Simulation summary

Compound & Space group & Case & Functional & Remark & Result \\
\hline
Y2PdAg & P4/mmm & - & MS1 & - & density of states N(E) averaged over approximately E$_{F}$ ± 0.2 eV 0.720 states/eV per atom \\
MnP-type platinum monogermanide & - & +1.5% biaxial strain in (100), no Poisson relaxation & r2SCAN+SOC & - & density of states N(E) averaged over approximately E$_{F}$ ± 0.2 eV 0.268 states/eV per atom; strain energy E$_{s}$ 7.616 meV atom⁻¹; avg. in-plane stress (+ = tension) 4.693 GPa \\
SnAg$_{4}$Cu & #12 & - & AM05 & - & density of states N(E) averaged over approximately E$_{F}$ ± 0.2 eV 0.264 states/eV per atom \\
Pt$_{5}$Ti & #65 & - & GGA-PBEsol & - & density of states N(E) averaged over approximately E$_{F}$ ± 0.2 eV 0.812 states/eV per atom; arithmetic mean of the Voigt and Reuss shear moduli 104.8 GPa; polycrystalline Young's modulus (Hill) 278.3 GPa; ν (Hill average) 0.328; v$_{L}$ (polycrystal) 4.639 km s⁻¹; S-wave velocity of the polycrystalline material 2.347 km s⁻¹ \\
AlZn$_{3}$Li$_{2}$ & #166 & - & r2SCAN+D3(BJ) & - & density of states N(E) averaged over approximately E$_{F}$ ± 0.2 eV 0.251 states/eV per atom \\
PtTiS$_{4}$ & #164 & - & LDA & - & density of states N(E) averaged over approximately E$_{F}$ ± 0.2 eV 0.249 states/eV per atom \\
Al$_{3}$RhIr$_{2}$ & #65 & -2% (001) biaxial strain & SCAN+rVV10 & doubtful: the average over energy may be far from the value at the Fermi level itself, and can even change the other way & density of states N(E) averaged over approximately E$_{F}$ ± 0.2 eV 0.254 states/eV per atom \\
Al$_{4}$TaY & #216 & in the unit cell of ScTaAl$_{4}$ & rev-vdW-DF2 & - & density of states N(E) averaged over approximately E$_{F}$ ± 0.2 eV 0.304 states/eV per atom \\
Pt6AuAs & Fm-3m & - & GGA-PBEsol & - & density of states N(E) averaged over approximately E$_{F}$ ± 0.2 eV 0.949 states/eV per atom; arithmetic mean of the Voigt and Reuss shear moduli 42.60 GPa; polycrystalline Young's modulus (Hill) 120.7 GPa; elastic constant C$_{11}$ 282.8 GPa; elastic constant C$_{12}$ 223.7 GPa; elastic constant C$_{44}$ 54.46 GPa \\
NbTa$_{2}$AsP$_{2}$ & #38 & - & mBEEF & - & density of states N(E) averaged over approximately E$_{F}$ ± 0.2 eV 0.171 states/eV per atom \\
AuRuHf$_{2}$ & #225 & - & optB88-vdW & - & density of states N(E) averaged over approximately E$_{F}$ ± 0.2 eV 0.791 states/eV per atom; ⟨v$_{F}$⟩ 4.777 10⁵ m/s; arithmetic mean of the Voigt and Reuss shear moduli 25.28 GPa; polycrystalline Young's modulus (Hill) 72.27 GPa; elastic constant C$_{11}$ 182.4 GPa; elastic constant C$_{12}$ 164.5 GPa \\
Al$_{2}$Co$_{2}$Si & #164 & +1% strain applied along the [0001] axis & r2SCAN+rVV10 & - & density of states N(E) averaged over approximately E$_{F}$ ± 0.2 eV 0.586 states/eV per atom; strain energy E$_{s}$ 1.081 meV atom⁻¹; axial stress under uniaxial loading (tensile positive) 2.789 GPa \\